First-principles data

Calculations on Cu substituting for Zn in CaMgYZn (F-43m) (1 in 8) with r2SCAN yield a ΔE_sub of 0.68 eV. With PBEsol, we obtain for In substituting for Mo in gamma-MoC (P-6m2) (1 in 18) a ΔE_sub of 5.28 eV. With PBEsol, we obtain for a (110)-oriented tetragonal CdZr surface (P4/nmm, tetragonal) (6.5 Å thin film) an electron work function of 3.78 eV. Calculations on rhombohedral Nb2O8Pb3 (R-3m, rhombohedral) with HSE06 yield a ρ_calc of 7.323 g cm⁻³, an average nearest-neighbor distance of 1.983 Å, a length of lattice vector a of 6.058 Å, a unit-cell edge length c of 20.02 Å and an average bond length from Pb to its 4 closest atoms of 2.524 Å. With LDA, we obtain for neutral C_{i} in orthorhombic Cu4La3P4 (Immm, orthorhombic) (33-atom cell, μ_i = μ_i(pure element)) (remark: doubtful: it includes the strain energy of another functional's geometry) a formation enthalpy of 2.59 eV. With PBEsol, we obtain for orthorhombic Ge2LaPt (Cmcm, orthorhombic) an electronic DOS in a window of about ±0.4 eV centered on the Fermi energy of 0.379 states/eV per atom, a Voigt–Reuss–Hill shear modulus of 47.02 GPa, an E_Hill of 123.2 GPa, a Poisson's ratio (Hill) of 0.310, a polycrystalline longitudinal elastic wave velocity v_l of 4.215 km/s and a transverse sound velocity v_t of the polycrystalline aggregate of 2.211 km/s. With optB88-vdW, we obtain for Sn substituting for Bi in Sc4BiSe2 (P21/m) (1 in 4) an electronic DOS in a window of about ±0.4 eV centered on the Fermi energy of 0.705 states/eV per atom. Calculations on neutral Co_{i} in trigonal BaCoO6Os (P312, trigonal) (27 atoms/cell) with r²SCAN+rVV10 yield a total magnetization of the cell of 0.000 Bohr magnetons and a largest on-site spin moment of 0.029 Bohr magnetons. Calculations on ScNi2Pt3 (Cmmm) with vdW-DF-cx (remark: doubtful: it includes the strain energy of another functional's geometry) yield a mixing energy relative to ScNi5 and ScPt5 in the P6/mmm structure of -116.5 meV per atom. With r2SCAN, we obtain for neutral Si_{Ge} (next to 2 Ge and 2 Sn) in monoclinic Ge5Si2Sn5 (Cm, monoclinic) (36 atoms/cell) an electronic DOS in a window of about ±0.4 eV centered on the Fermi energy of 0.063 states/eV per atom. With PET-OMat-S (machine-learned potential), we obtain for rhombohedral CoFe3Mn3 (R3m, rhombohedral) (remark: not the ground state) an average volume per atom of 10.5 A^3/atom. With PET-OMAD-S (machine-learned potential), we obtain for a (100)-oriented orthorhombic HfZn4Zr surface (Immm, orthorhombic) (8.5 Å thin film) a surface energy of 1.70 J/m2. With PBEsol, we obtain for the (100) surface of SrRh2Sn2 (P4/nmm) (9.0 Å film) a surface energy of 1.07 J/m2. With r2SCAN, we obtain for Cd_{In} in tetragonal Cu2GaInTe4 (I-42m, tetragonal) (on 1 of 4 sublattice sites) a ΔE_sub of 0.16 eV. With r²SCAN+SOC, we obtain for Ni_{Rh} in tetragonal IrNb2Rh (P4/mmm, tetragonal) (25% Ni doping) an electronic DOS in a window of about ±0.4 eV centered on the Fermi energy of 0.786 states/eV per atom. With OFR2, we obtain for Ag substituting for Pd in Pd2AuZn3 (P4/mmm) (25% Ag) an electronic DOS in a window of about ±0.4 eV centered on the Fermi energy of 0.309 states/eV per atom. With r2SCAN, we obtain for TaNb11 (Immm) an average volume per atom of 18.0 A^3/atom. Calculations on tetragonal BeSb2Si (I-42d, tetragonal) with SevenNet-l3i5+D3(BJ) (machine-learned potential) yield a C44 of 39.20 GPa, a Poisson's ratio (Hill) of 0.336, a polycrystalline longitudinal elastic wave velocity v_l of 4.888 km/s, a transverse sound velocity v_t of the polycrystalline aggregate of 2.428 km/s and a Debye temperature Θ_D from the average sound velocity of 281.9 K. Calculations on a (101)-oriented tetragonal AgNi2Zr2 surface (P4/mbm, tetragonal) (8.9 Å thin film) with EV93 yield an electron work function of 3.03 eV. With LDA, we obtain for Cd_{Sn} in hexagonal PtSn2Ti6 (P-62m, hexagonal) (on 1 of 6 sublattice sites) an electronic DOS in a window of about ±0.4 eV centered on the Fermi energy of 1.165 states/eV per atom. Calculations on tetragonal AlRh2Ta (I4/mmm, tetragonal) with SevenNet-l3i5 (machine-learned potential) (remark: without LO-TO splitting) yield a highest phonon wavenumber at q = 0 (without LO–TO splitting) of 277 cm^-1. With r²SCAN+rVV10+SOC, we obtain for neutral V_{Ge} (site 3 of 5) in trigonal Ge5Si6Sn5 (P3m1, trigonal) (48-atom cell, μ_i = μ_i(pure element)) (remark: doubtful: it includes the strain energy of another functional's geometry) a formation enthalpy of -0.24 eV. Calculations on Co6HfZr2Si6 (Fmmm) with r²SCAN-L yield an electronic DOS in a window of about ±0.4 eV centered on the Fermi energy of 0.554 states/eV per atom. With PBEsol, we obtain for a sheet of CrPS3Te a length of lattice vector a of 7.479 Å, a lattice constant b of 11.69 Å and a vertical distance between the top and bottom atoms of 3.556 Å.